First-principles data

Formula & Space group & Method & Remark & Result \\
\hline
Li2LaInO4 & I-42m & r²SCAN shifted to the HSE06 gap & - & long-wavelength limit of the optical refractive index n$_{∞}$ 1.93; ε$_{inf}$ 3.74; refractive index at 589 nm 1.97; long-wavelength birefringence 0.024; birefringence Δn at 589 nm 0.028; Abbe number (ν$_{d}$) 33 \\
orthorhombic europium gallium selenide (EuGa$_{2}$Se$_{4}$) & Cccm & r²SCAN+rVV10 & - & V$_{zz}$(Eu) 5.23 ×10²¹ V/m²; asymmetry parameter η of the Eu EFG tensor 0.60; Eu NQCC (absolute value) 114 MHz; highest ν$_{NQR}$(Eu) 32.3 MHz; V$_{zz}$(Ga) -2.20 ×10²¹ V/m²; asymmetry parameter η of the Ga EFG tensor 0.47 \\
triclinic lanthanum gold sulfide (La$_{3}$AuS$_{6}$) & P-1 & r²SCAN+rVV10 & - & shear modulus μ 19.9 GPa; Young's modulus (Y) 53.8 GPa; Poisson's ratio 0.35; mass per unit volume 5.23 g/cm3; hydrostatic bulk modulus 56.3 GPa; universal anisotropy index A^U 2.3 \\
tetragonal Mg-Rh-Zn-In compound Mg$_{5}$Rh$_{2}$ZnIn$_{2}$ & P4/mbm & r2SCAN meta-GGA & - & worst-axis ρ$_{0λ}$ 23.0 ×10⁻¹⁶ Ω m² \\
ScVP & P4/nmm & r2SCAN meta-GGA & - & magnetization M 0.00 μB per atom \\
orthorhombic thallium gadolinium manganese selenide (TlGdMnSe$_{3}$) & Cmcm & r²SCAN+rVV10 & - & m$_{h}$* along b 0.81 m_0; effective hole mass parallel to a 0.82 m_0; hole effective mass along the c axis 2.0 m_0 \\
wolframite-type magnesium molybdate & P2/c & r2SCAN meta-GGA & - & energy separation between the two highest valence bands 0.01 eV \\
hexagonal Ta$_{2}$GeB & P6$_{3}$/mmc & r2SCAN meta-GGA & - & average interband ε₂ between 800 and 2500 nm 19 \\
orthorhombic holmium manganite & - & r²SCAN+U & - & 300 K effective density of valence-band states N$_{V}$ 1.1e+20 cm⁻³; VB1–VB2 splitting in the spin channel of the VBM 0.56 eV; splitting between the highest spin-up and highest spin-down valence states 1.72 eV \\
monoclinic Bi$_{3}$O$_{4}$F & P2/c & HSE06 hybrid DFT & - & calculated energy gap 3.35 eV \\
monoclinic C$_{4}$H$_{8}$O$_{2}$S$_{2}$ & P2$_{1}$/c & r²SCAN+rVV10 & - & V$_{zz}$(O) 16.4 ×10²¹ V/m²; asymmetry parameter η of the O EFG tensor 0.24; O NQCC (absolute value) 10.1 MHz; highest ν$_{NQR}$(O) 3.00 MHz; V$_{zz}$(S) -18.7 ×10²¹ V/m²; asymmetry parameter η of the S EFG tensor 0.36 \\
Pb7TeBr12 & R-3 & r²SCAN+rVV10 & - & Pb 6s orbital occupancy per atom 2.0; centroid of the occupied Pb 6s PDOS (E$_{VBM}$ = 0) -6.77 eV; Pb 6p orbital occupancy per atom 1.4; Te 5s orbital occupancy per atom 1.8; centroid of the occupied Te 5s PDOS (E$_{VBM}$ = 0) -10.02 eV; Te 5p orbital occupancy per atom 4.5 \\
Rb3KVCl6 & R-3c & r²SCAN+U+rVV10 & - & E$_{form}$ -2.10 eV/atom \\
monoclinic cadmium metagermanate & C2/c & r²SCAN shifted to the HSE06 gap & - & n(589 nm) at 29° from the a axis 1.89; b-axis refractive index at 589 nm 1.90; n (λ = 589 nm, E at 41° to c) 1.92 \\
orthorhombic cobalt hydrogencyanamide & Pnnm & r2SCAN meta-GGA & - & H 1s orbital occupancy per atom 0.5; centroid of the occupied H 1s PDOS (E$_{VBM}$ = 0) -9.32 eV \\
rhombohedral Ca-Pd-Pt-Ag compound Ca$_{4}$Pd$_{2}$PtAg & R-3m & r2SCAN meta-GGA & metallic, and in good metals electrons carry most of the heat & K/μ 2.26; P-wave velocity V$_{P}$ 3.86 km s⁻¹; transverse speed of sound 2.03 km s⁻¹; average speed of sound 2.27 km s⁻¹; Debye temperature θ$_{D}$ 241 K; minimum lattice thermal conductivity κ$_{min}$ 0.56 W/mK \\